First-principles data

Calculations on SbSiTe3 (space group P-31m) with an optimally tuned hybrid (PBE-based) yield a tuned share of exact exchange at short range of 19.8 % and a spread of the Wannier function that it's tuned on of 5.22 Å². With an optimally tuned hybrid (PBE-based), we obtain for ordered Ge0.5Si0.5O2 (space group I-4) a tuned share of exact exchange at short range of 35.7 % and a spread of the Wannier function that it's tuned on of 1.56 Å². With an optimally tuned hybrid (PBE-based), we obtain for Ag2GaAlO4 (space group P-3m1) a tuned share of exact exchange at short range of 32.7 % and a spread of the Wannier function that it's tuned on of 0.91 Å². With an optimally tuned hybrid (PBE-based), we obtain for Zn2TaN3 (space group Cmc21) a tuned share of exact exchange at short range of 19.4 % and a spread of the Wannier function that it's tuned on of 2.78 Å².